PbCu3Ti2O7 in P63/mcm | r²SCAN | incompressibility 153 GPa
Ir6 Li1 Mn1 in Fm-3m | r²SCAN | largest local moment 3.16 μB | magnetization 0.00 T | magnitude of the spin polarisation of the Fermi-level density of states 0.00 % | energy of the lowest non-ferromagnetic order relative to the ferromagnetic state -65 meV per magnetic atom
Bi4 In1 Y3(310) surface in Pm-3m | r²SCAN | surface energy σ 0.59 J/m^2
Sr21La6O26 in Immm, (110) surface | r²SCAN | WF 2.89 eV
Bi1 Tl1 in P21/m | r²SCAN | mean atomic volume 32.6 Å³/atom
Cu2 P2 Th1(10-12) surface in P-3m1 | r2SCAN+rVV10 | surface energy σ 1.02 J/m^2
Ba1 O3 Ti1 in Cmc21 | r2SCAN, of the electrons alone, at long wavelengths | linear birefringence 0.114 | index of refraction 2.272 [lab value: Ba1 O3 Ti1 (perovskite): refractive index = 2.4 (optical); Ba1 O3 Ti1 (tetragonal, P4mm): size of the birefringence = 0.055 (single crystal, 298 K, negative, n_c - n_a = -0.055)]
In1 Rb1 Sb4 in C2 | r2SCAN+rVV10 | density 5.00 g/cm^3 | decomposition energy ΔE_d (compound minus competing phases) 42 meV atom⁻¹ | cohesive energy E_c 2.70 eV per atom
AgTaO3 in R-3c | Meep, on r2SCAN with the gap of HSE06 | wire-grid polarizer extinction ratio at 193 nm 38.7 dB | wire-grid transmittance T at λ = 193 nm 25 %
S3 Sn13 Te10 in R3, temperature: 300 | r2SCAN+rVV10 | κ_L along c at room temperature (r2SCAN-BTE) 0.59 W m-1 K-1
LiCa2Y2AsS4 in C2/m | r2SCAN+rVV10 | magnetic moment 0.00 μB per atom
Co1 Ge2 Na1 O6 in P-31m, temperature: 300 | HSE06 | BTE-predicted c-direction phonon thermal conductivity κ_ph at room temperature in HSE06 1.59 W m-1 K-1
O2 Sn1 V1 in R-3m | r²SCAN | shear modulus μ 55 GPa | modulus of elasticity 144 GPa
As1 Sb1 Se3 in P21/c | r2SCAN+rVV10 | E_f -0.19 eV per atom
Cs2InSe2I in I-4m2 | r2SCAN+rVV10 | mean atomic volume 36.6 Å³/atom
F2 Ge1 O1 in Pna21 | HSE06+D3 (remark: relaxed again to an a axis 9% shorter than its try's) | highest zone-centre vibrational wavenumber from HSE06, excluding the LO shift 1003 cm⁻¹ | HSE06 IR intensity ratio I_max/ΣI 34 % | HSE06 I_IR of the most intense line 409 km/mol per formula unit | summed intensity of all IR-active modes per unit volume with the HSE06 hybrid functional 19.83 km/mol per Å³ | frequency ω of the mode with the highest IR intensity at the HSE06 level 916 cm⁻¹